DFT (r2SCAN) gives the (301) surface of La3AuO (Pnma) a work function of 2.68 eV.

DFT (r2SCAN) gives Ag₇BiCr₈Zr₈S₃₂ (Fmm2) (remark: the magnetic order is undecided) a largest atomic moment of 2.89 μB, a magnetisation of 0.25 T, a size of the spin polarisation at Fermi level of 55 % and a lead of parallel spins over the best other order of 2 meV per magnetic atom.

DFT (r2SCAN) predicts that delta′-Ti2N (I41/amd) (remark: −0.46 eV on another face) has an adsorption energy of Cl less that of OH by r2SCAN of -0.68 eV.

RPBE gives the (201) surface of Pd5Ga3 (Pbam) an adsorption energy of whole O2 in RPBE of -0.66 eV.

hybrid DFT (HSE06) predicts that MgAl₆O₁₀ (Cm) has a calculated band gap of 5.53 eV.

r2SCAN+rVV10 predicts that BaAgPb₄ (Cmcm) has a volume of 30.3 Å³ per atom.

r2SCAN+rVV10 gives the (0 0 1) surface of Mg₃Al₁₄O₂₄ (Cm) a semilocal electron affinity of 1.51 eV and a semilocal ionisation energy of 6.90 eV.

DFT (r2SCAN) gives Pr₃Cu₄Sn₄ (Immm) a bulk modulus of 82 GPa.

DFT (r2SCAN) predicts that SmCuZnAs₂ (P3m1) has a shear modulus of 32 GPa and a Young's modulus of 85 GPa.

DFT (r2SCAN) predicts that interstitial C (Cᵢ) in Ni₂SiAs (Pbca) has a binding energy of one added C atom of -2.75 eV, a volume that one added C atom takes up of 7.8 Å³ and a change of the cell's net moment with one C atom added of 0.00 μB.

DFT (r2SCAN) gives the (1 5 2) surface of ordered In₀.₂Al₀.₈Sb (Imm2) a surface energy of 0.60 J/m².

DFT (r2SCAN) predicts that RbPbPS4 (P212121) has a magnetic moment of 0.00 μB per atom.